compound; symmetry; system; theory; remark; result
Ru1 Ta2; Cmcm; neutral tantalum monovacancy (next to 6 Ru and 8 Ta), periodic cell with 36 atoms; HSE06; -; density of states within about 0.4 eV of the Fermi level 0.391 states/eV per atom
Sc4HfN4; I4/m; Ta substituting for Hf, 1 in 4; r2SCAN; -; density of states within about 0.4 eV of the Fermi level 0.345 states/eV per atom
Te6 Zr5; P-3m1; substitutional bromine on the tellurium site (site 3 of 3), sublattice concentration 1/18; LDA; -; density of states within about 0.4 eV of the Fermi level 0.629 states/eV per atom
B6 Hf1 Sc2; P6/mmm; neutral scandium monovacancy, periodic cell with 27 atoms; HSE06; -; density of states within about 0.4 eV of the Fermi level 0.177 states/eV per atom
Hf1 N3 Y2; I4/mmm; substitutional bismuth on the yttrium site, sublattice concentration 1/10; HSE06; -; density of states within about 0.4 eV of the Fermi level 0.153 states/eV per atom
C3 Ti2 V1; I4/mmm; -; rVV10; -; density of states within about 0.4 eV of the Fermi level 0.374 states/eV per atom
Al4 Ta1 Ti1; I-4m2; neutral tantalum monovacancy, periodic cell with 24 atoms; HSE06; -; density of states within about 0.4 eV of the Fermi level 0.329 states/eV per atom
Ag1 Al1; Pm-3m; -; WC; doubtful; density of states within about 0.4 eV of the Fermi level 0.451 states/eV per atom
Bi2 Hf4 P1 Sb1; P-3m1; -; AM05; -; density of states within about 0.4 eV of the Fermi level 0.303 states/eV per atom
O6 Ru2 Zn1; P4_2/mnm; substitutional iridium on the ruthenium site, sublattice concentration 1/8; LDA; doubtful: the average over energy may be far from the value at the Fermi level itself, and can even change the other way; density of states within about 0.4 eV of the Fermi level 0.569 states/eV per atom
Al3 Ir1 Pd2 Y3; P31m; -; optB88-vdW; -; density of states within about 0.4 eV of the Fermi level 0.698 states/eV per atom
Ag1 Hf1 Pd2; P4/mmm; neutral silver-on-hafnium antisite defect, periodic cell with 32 atoms; r2SCAN+D3(BJ)-ATM+SOC; -; density of states within about 0.4 eV of the Fermi level 0.316 states/eV per atom
Ge3 Nb4 V1; I4/mcm; -; PBEsol; -; "density of states within about 0.4 eV of the Fermi level 0.597 states/eV per atom; shear modulus (Hill average) 109.4 GPa; Young's modulus (Hill average) 276.9 GPa; elastic constant C11 366.6 GPa; elastic constant C12 137.8 GPa; elastic constant C13 103.7 GPa"
Cu7Si; Fm-3m; -; r2SCAN+SOC; -; density of states within about 0.4 eV of the Fermi level 0.265 states/eV per atom
Au4AgIn; C2/m; -; PBEsol; -; density of states within about 0.4 eV of the Fermi level 0.298 states/eV per atom
Ba1 Ir1 O4 Pt1 S2; C2; -; LDA; -; "density of states within about 0.4 eV of the Fermi level 0.740 states/eV per atom; spin polarisation near the Fermi level -1.70 %; largest spin moment on one atom 0.514 μB"
Ge9C; R3m; Ga substituting for Ge (site 8 of 9), 1 in 36; GFN1-xTB (tight binding); -; density of states within about 0.4 eV of the Fermi level 0.131 states/eV per atom
Ge1 P2 Se3 Y6; P-1; neutral phosphorus monovacancy, periodic cell with 36 atoms; PBEsol; doubtful: it relaxed to a cell whose proportions differ from the given one's by over 8%; density of states within about 0.4 eV of the Fermi level 0.317 states/eV per atom
blue gold (AuIn2); -; -; HISS; -; density of states within about 0.4 eV of the Fermi level 0.260 states/eV per atom
Cu2 Pd1 Sn2; P-6m2; substitutional platinum on the palladium site, sublattice concentration 1/6; HISS; -; density of states within about 0.4 eV of the Fermi level 0.224 states/eV per atom
NiAs-type IrSn; -; substitutional antimony on the iridium site, doped with 8.33% antimony; OFR2; -; density of states within about 0.4 eV of the Fermi level 0.494 states/eV per atom
Ti3Zn3N; Fd-3m; Cd substituting for Zn (12-fold site), 1 in 12; HSE06; -; density of states within about 0.4 eV of the Fermi level 0.491 states/eV per atom
Co2Al5; P63/mmc; neutral Al-on-Co antisite (6-fold site), 28-atom cell; LDA; -; density of states within about 0.4 eV of the Fermi level 0.330 states/eV per atom
Ge1 Pd4 Pt2 Si2; P1; substitutional iron on the platinum site (3-fold site), sublattice concentration 1/6; PBEsol; -; "density of states within about 0.4 eV of the Fermi level 0.292 states/eV per atom; spin polarisation near the Fermi level -31.13 %; net spin moment of the cell 2.38 μB; largest spin moment on one atom 2.476 μB"